Simulation summary

## NiAuSn2Bi4 (C2/m)
r2SCAN+rVV10 results
formation energy from the elements: -0.07 eV/atom

## SrCO₃ (P-62c)
DFT (r2SCAN) results
formation energy from the elements: -2.36 eV/atom
measured: SrCO3 (Pnma): formation enthalpy -1220.1 kJ/mol, or -2.5291 eV/atom (298 K)

## Sr2O(O3) (Cm), (10-1) surface
DFT (r2SCAN) results
surface energy: 0.40 J/m2

## ordered Zr₀.₅Ti₀.₅Fe₂ (F-43m), double counting: fixed, bands: r2scan, kelvin: 600
r2SCAN+DMFT at 600 K with a fixed double counting, paramagnetic results
energy gap from paramagnetic DMFT: 0.0 eV
max. long-lived local moment mz (DMFT, PM phase): 0.77 Bohr magnetons
largest DMFT instantaneous on-site magnetic moment (z component): 1.96 Bohr magnetons

## TcNiSi₂ (P2₁), (010) surface plane, without spin polarization
DFT (r2SCAN) results
surface energy: 1.85 J/m2

## Sc2Ti3IrO12 (P2/c)
r2SCAN+U results
ρ: 5.25 g/cm3
E_hull (compound itself excluded from the hull): 23 meV per atom

## CoCrZrO₅ (P-1)
r2SCAN+U results
largest site-resolved magnetic moment: 2.49 Bohr magnetons
magnetisation μ0M: 0.14 T
energy of the lowest non-ferromagnetic order relative to the ferromagnetic state: -12 meV per magnetic atom

## K₃Mg₃Mn₂Zn₇P₉ (P3m1)
DFT (r2SCAN) results
bulk modulus: 52 GPa

## As₂Se₃ (R-3m)
r2SCAN+rVV10 results
formation energy from the elements: -0.10 eV/atom
measured: As2Se3 (phase not stated): formation enthalpy -102.51 kJ/mol (single crystal, 298.15 K)

## CeY₂Fe₉ (R-3m)
DFT (r2SCAN) results
self-consistent r2SCAN anisotropy field: -1.8 T
self-consistent r2SCAN magnetic hardness parameter: 0.00
theoretical limit of the maximum energy product (self-consistent r2SCAN): 0 kJ/m³
r²SCAN-calculated μ_0M_s: 1.13 T

## LiGa3GeBiSb (P3m1)
r2SCAN+D4 results
ρ: 6.02 g/cm3
E_hull (compound itself excluded from the hull): 20 meV per atom
total DOS at the Fermi energy: 0.01 per eV per atom

## NaLiHgGe (Pnma)
DFT (r2SCAN) results
formation energy from the elements: -0.27 eV/atom

## SrTiF₆ (I4/m)
the RPA on formation and cohesion (on r2SCAN's orbitals) results
cohesive energy E_coh from ACFDT-RPA: 5.05 eV/atom

## Ag₃Ge₂ (P-6m2)
DFT (r2SCAN) results
ρ: 8.70 g/cm3
E_hull (compound itself excluded from the hull): 212 meV per atom
E_coh per atom: 3.06 eV/atom
total DOS at the Fermi energy: 0.34 per eV per atom

## Mn₂SiTe₄ (I-4)
hybrid DFT (HSE06) results
theoretical Eg (direct): 1.98 eV
theoretical band-gap energy (incl. SOC): 1.37 eV

## Ta₇Re₃Au (I4mm)
DFT (r2SCAN) results
formation energy from the elements: -0.28 eV/atom

## Ga3Ge2 (R-3m)
DFT (r2SCAN) results
mean atomic volume: 21.4 Å^3/atom

## LaCuZrN₂ (P2₁/m), without spin polarization
DFT (r2SCAN) results
mean atomic volume: 14.2 Å^3/atom

## Sc2Si5Sb3 (P3m1)
r2SCAN+rVV10 results
ρ: 4.18 g/cm3
E_hull (compound itself excluded from the hull): 116 meV per atom
E_coh per atom: 4.43 eV/atom
total DOS at the Fermi energy: 0.14 per eV per atom

## HgTa4O11 (Ima2)
r2SCANh results
theoretical Eg (direct): 4.45 eV
theoretical band-gap energy (incl. SOC): 4.37 eV
ρ: 9.21 g/cm3
E_hull (compound itself excluded from the hull): 8 meV per atom

## Na₃AgPd₂Te₄ (Pmn2₁)
DFT (r2SCAN) results
optical dielectric constant calculated with r2SCAN: 11.11

## YZn2MoO6 (I41/acd)
DFT (r2SCAN) results
remark: the magnetic order is undecided
largest site-resolved magnetic moment: 0.49 Bohr magnetons
magnetisation μ0M: 0.00 T
energy of the lowest non-ferromagnetic order relative to the ferromagnetic state: 0.0 meV per magnetic atom

## H₂Si₂CO₃ (R3m)
r2SCAN+rVV10 results
bulk modulus: 26 GPa

## CuHgSbSe3 (P213)
r2SCAN+rVV10 results
rigidity modulus: 3.5 GPa
Young's modulus E: 10.1 GPa

## SrLa3Y3HfO12 (P1), (100) surface
DFT (r2SCAN) results
surface energy: 1.19 J/m2

## K₂RuTaO₆ (Cmmm)
DFT (r2SCAN) results
ρ: 6.21 g/cm3
E_hull (compound itself excluded from the hull): 25 meV per atom
E_coh per atom: 5.45 eV/atom

## W₂AlB₂ (Cmmm), (111) surface plane
DFT (PBEsol) results
workfunction: 4.72 eV

## Mn₅TeCl₉ (P-3m1)
r2SCAN+rVV10 results
ρ: 3.45 g/cm3
E_hull (compound itself excluded from the hull): 7 meV per atom
E_coh per atom: 3.64 eV/atom

## Fe₄Al₄Si (P4/m)
DFT (r2SCAN) results
largest site-resolved magnetic moment: 1.92 Bohr magnetons
magnetisation μ0M: 0.00 T
magnitude of the spin polarisation P at the Fermi energy: 0.00 %
energy of the lowest non-ferromagnetic order relative to the ferromagnetic state: -68.9 meV per magnetic atom

## AgOF (P-1)
DFT (r2SCAN) results
total magnetic moment per atom: 0.00 Bohr magnetons per atom

## BaRh₄Si₄ (I4/m)
DFT (r2SCAN) results
formation energy from the elements: -0.72 eV/atom

## MoFe₃Al₆Si₂ (P4/mmm)
DFT (r2SCAN) results
largest site-resolved magnetic moment: 1.26 Bohr magnetons
magnetisation μ0M: 0.00 T
magnitude of the spin polarisation P at the Fermi energy: 0.00 %
energy of the lowest non-ferromagnetic order relative to the ferromagnetic state: -52 meV per magnetic atom